Crystal & Symmetry & System & Method & Remark & Result & experiment \\
\hline
Nb2CrMn & Fm-3m & +1% uniaxial strain along [001] & HISS & - & average volume per atom 14.4 Å3/atom & - \\
rhombohedral ZnCd₂Sn₂Te₅ & R3m & - & r2SCAN+D3(BJ)-ATM & - & calculated VBM–CBM gap 0.66 eV & - \\
trigonal ThK₂Br₆ & P3̄1m & -1% uniaxial deformation along [112̄0] & HSE06+D3(BJ) & doubtful: the k-points may have missed a band edge, or a crossing of bands & calculated VBM–CBM gap 5.57 eV & - \\
rhombohedral In₂Al₅As₄Bi₃ & R3m & ε = +1.6% along [11̄00], all other strain components zero & GGA-PBEsol & - & calculated VBM–CBM gap 0.00 eV & - \\
trigonal Al₂Ga₃InN₆ & P3m1 & - & PET-OMat-S (machine-learned potential) & - & G_Hill 99.54 GPa; aggregate Young's modulus Y (VRH) 248.5 GPa; elastic stiffness constant C11 306.1 GPa; elastic stiffness constant C12 102.3 GPa; elastic stiffness constant C13 79.74 GPa; elastic stiffness constant C33 345.0 GPa & - \\
rhombohedral ordered InAs₀.₆Sb₀.₄ & R3m & - & GGA-PBEsol & doubtful & lattice thermal conductivity parallel to c (300 K) 8.269 W m-1 K-1 & - \\
hexagonal close-packed aluminium & - & +0.8% uniaxial deformation along [0001] & GGA-PBEsol & - & electronic DOS in a window of about ±0.2 eV centered on the Fermi energy 0.412 states/eV per atom; avg. Fermi velocity v_F 15.12 10⁵ m/s; energy relative to the unstrained structure 0.657 meV per atom; uniaxial stress (+ tensile, − compressive) 1.035 GPa & - \\
trigonal RhLi₂O₂F & P3̄m1 & - & r2SCAN+D3(BJ) & without LO-TO splitting & ω_max(Γ) 604 cm⁻¹ & - \\
hexagonal SnMn₃Ge₂ & P6/mmm & - & HSE & - & magnetization M 1.45 μ_B/atom & - \\
tetragonal AgCu₂W & P4/mmm & - & PET-MAD-S 1.6 (machine-learned potential) & without LO-TO splitting & ω_max(Γ) 225 cm⁻¹ & - \\
tetragonal indium(II) oxide & I4/mmm & +2% (001) biaxial strain & PET-OMAD-S+D3(BJ) (machine-learned potential) & - & average volume per atom 18.3 Å3/atom & - \\
Nb4Co5Ir3 & P2/m & - & PET-OMat-S (machine-learned potential) & - & ω_max(Γ) of the simulation cell 339.0 cm⁻¹ & - \\
tetragonal bismuth orthoarsenate & I4₁/a & - & SevenNet-l3i5 (machine-learned potential) & - & lowest zone-center optical phonon frequency (negative if imaginary) 72.32 cm⁻¹ & - \\
trigonal GeSi₁₀C & P3m1 & (0001)-plane biaxial strain: -3%, cell clamped out of plane & LDA & - & energy relative to the unstrained structure 26.03 meV per atom; average in-plane normal stress (+ tensile, − compressive) -8.124 GPa & - \\
Sn2Si3Ge5 & R3m & +2.25% shear strain between [0001] and [1-100] & r²SCAN & without LO-TO splitting & ω_max(Γ) 393 cm⁻¹ & - \\
tetragonal AlGa₂MgSr & I4̄m2 & - & PET-OMAD-S (machine-learned potential) & - & bulk modulus K 48 GPa & - \\
tetragonal Na₂Cs₂STe & P4mm & - & r²SCAN & - & average volume per atom 35.3 Å3/atom & - \\
zinc-blende ZnS & F4̄3m & +1% uniaxial deformation along [001] & HISS & - & calculated VBM–CBM gap 3.89 eV & unstrained ZnS (zincblende, F-43m): band gap = 3.66 eV (300 K) \\
tetragonal InPt₂Mg & I4/mmm & -1.5% (001) biaxial strain & r²SCAN & - & average volume per atom 16.2 Å3/atom & - \\
monoclinic TiGaAl₃O₈ & Cm & - & SevenNet-0 (machine-learned potential) & - & aggregate shear-wave velocity V_S 4.372 km/s; Debye temperature derived from elastic moduli 657.1 K & - \\
orthorhombic RbTe & Pbam & - & HISS+SOC & - & calculated minimum direct band gap 1.910 eV & - \\
monoclinic ZnNbI₄ & C2/m & lattice fixed to that of NbCdI₄ & r2SCAN+D3(BJ) & - & average nearest-neighbor distance ⟨d_NN⟩ 2.848 angstrom; Zn-site bond length averaged over the 6 nearest neighbours 2.958 angstrom & - \\
MoNi3 & Pm-3n & - & GGA-PBEsol & - & formation energy per atom -0.06 eV atom⁻¹ & - \\
rhombohedral PbGe₃ & R3m & lattice fixed to that of SnGe₃ & GGA-PBEsol & - & electronic DOS in a window of about ±0.2 eV centered on the Fermi energy 0.120 states/eV per atom & - \\